Q: What does DD-r2SCANH give for Mg_Li in RhLiNa₂H₆ (space group Fm-3m, #225) (1 in 4) (remark: doubtful)?
A: The total magnetic moment per cell is 0.500 μ_B and the largest single-site spin moment (m_max) is 0.079 μ_B.

Task: estimate the rev-vdW-DF2 result for Si_Sb (site 3 of 3) in BiSb₃Se₆ (space group Cm, #8) (1 in 9) (remark: doubtful: the moment doesn't fit the electron count, so bands are partly filled on this k-mesh).
Answer: total magnetic moment per cell 0.876 μ_B and largest single-site spin moment (m_max) 0.144 μ_B

Task: estimate the r2SCAN+rVV10 result for Mn_Mg in γ-Mg₂SiO₄ (1 in 16).
Answer: total magnetic moment per cell 5 μ_B and largest single-site spin moment (m_max) 4.310 μ_B

Q: What does DFT (r2SCAN) give for Pb_Al (site 3 of 3) in Al₄CO₄ (space group Cmc2₁, #36) (12.5% Pb)?
A: The total magnetic moment per cell is 1 μ_B and the largest single-site spin moment (m_max) is 0.381 μ_B.